{"compound": "GeSi6C7", "space_group": "R3m", "system": "at 4.5 GPa", "method": "rev-vdW-DF2", "relative change in volume ΔV/V0 [%]": -3.911}
{"compound": "La2YAl3O9", "space_group": "Cmmm", "system": "+2% biaxial strain in the (001) plane", "method": "PBE", "strain energy [meV per atom]": 9.095, "average of the two in-plane principal stresses (tension taken as positive) [GPa]": 6.772}
{"compound": "La3Ti2AlO9", "space_group": "P-3m1", "system": "+3% shear strain between [0001] and [11-20]", "method": "PBEsol", "magnetic moment [μB per atom]": 0.0}
{"compound": "Sn2GeSiO8", "space_group": "Cmm2", "system": "-2.4% biaxial strain parallel to (010)", "method": "HSE06@PBE", "calculated smallest direct gap [eV]": 3.851}